DFT results

crystal  symmetry  case  functional  remark  result
CuTiZr  -  (110) slab, about 9 Å thick, with Ag for the outermost Cu  PBEsol  -  mean density of states in a window of roughly ±0.2 eV centred on E_F 1.069 states/eV per atom; spin polarization P close to the Fermi level 1.95 %; maximum spin magnetic moment on a single atom 0.649 Bohr magnetons
CoLaSr  Cmcm  (100) face, 7.8 Å film  HSE06  -  mean density of states in a window of roughly ±0.2 eV centred on E_F 0.632 states/eV per atom; spin polarization P close to the Fermi level -6.91 %; maximum spin magnetic moment on a single atom 1.499 Bohr magnetons
LaRh4Sn6  I-42m  (001) face, 4.8 Å film  HSEsol  -  mean density of states in a window of roughly ±0.2 eV centred on E_F 0.370 states/eV per atom
Ag2Al  P21/m  (010) face, 7.5 Å film  r2SCAN+SOC  -  mean density of states in a window of roughly ±0.2 eV centred on E_F 0.257 states/eV per atom
BaLaAu4  -  (11-20) film, about 7 Å thick (on the ordered crystal's own axes), with Ag for the outermost Au  AM05  doubtful  mean density of states in a window of roughly ±0.2 eV centred on E_F 0.581 states/eV per atom
HfNTi  C2/m  (001) face, 19.4 Å film  HSE06  -  mean density of states in a window of roughly ±0.2 eV centred on E_F 0.525 states/eV per atom
Au4CaSc  P4/mmm  (101) face, 13.3 Å film  WC  -  mean density of states in a window of roughly ±0.2 eV centred on E_F 0.505 states/eV per atom
CrHf2Si2  P4/mbm  (100) face, 16.0 Å film  SOGGA  -  mean density of states in a window of roughly ±0.2 eV centred on E_F 0.548 states/eV per atom; spin polarization P close to the Fermi level -14.38 %; maximum spin magnetic moment on a single atom 2.155 Bohr magnetons